Computed values

Ga1 N1, Li–Li defect pair (Li<sub>i</sub>–Li<sub>Ga</sub>), charge 0, spin 1/2, about Cs symmetry, nucleus: Ga with 4 N at 1.94 to 1.95 Å, 4.37 Å from the atom with the most spin, mean of 2 alike | r2SCAN on HSE06 geometries | quadrupole coupling eQVzz/h of ⁶⁹Ga 3.62 MHz | net spin on the atom (in its Voronoi cell) 0.001 electrons